DFT results

Ir₃Si₄ (C2/m) was studied in GGA-PBEsol, where its cell volume per atom equals 15.3 Å3/atom.